When the band of the Si-O stretch of OH bonded to Si (the higher in wavenumber of 2 such; one mode per cell) at the reacting site before the step Al-O-H* + Hf(NMe2)4 → Al-O-Hf(NMe2)3* + HNMe2 (earlier: AlMe3 monomer binds at O-H and loses Me as CH4, then H2O replaces the grafted group's Me with OH, releasing CH4 (twice)) on α-cristobalite SiO$_{2}$(101) with a single-silanol density of 4.9 nm⁻² (A$_{cell}$ = 1.6 nm²) is calculated with PBEsol (remark: such values missed their lab check in r2SCAN+rVV10), the ω$_{harm}$ is 956 cm-1.